DFT results

At the GFN1-xTB (tight binding) level, orthorhombic ordered Si0.5Ge0.5 (Pmma) shows a polycrystalline shear modulus in the Voigt-Reuss-Hill approximation of 38.57 GPa, a modulus of elasticity (Hill average) of 99.20 GPa and an E − E(Cm) of -2.57 meV/atom. At the MACE-MPA-0 (machine-learned potential) level, PdNiGe (P4/nmm) (+1.5% biaxial strain in the (001) plane) shows a V/N of 14 Å^3/atom. According to DFT (PBEsol), HgCdSTe (R3m) (+1.5% biaxial strain in the (10-10) plane) has an E_strained − E_unstrained of 2.424 meV/atom and a ⟨σ∥⟩ (tension positive) of 0.984 GPa. At the PET-OMat-S (machine-learned potential) level, Li3La (P4/mmm) shows a wavenumber of the lowest-lying optical phonon at the Brillouin zone centre (negative if imaginary) of -65.92 1/cm.